First-principles data

InGaZnO4 [P2/m], vacancy of O, Ga and Zn ordered in rows, charge 0, on the O site with 2 Ga at 1.88 to 2.15 Å and 2 Zn at 1.97 Å, atom: Zn with 4 O at 2.01 to 2.28 Å, 1.7 Å from the defect | r²SCAN (remark: the vacancy's electrons may be shared out unevenly) | ground-state Bader charge of Zn 1.02 e | shift in the QTAIM atomic charge of Zn from its value in the defect-free crystal -0.31 e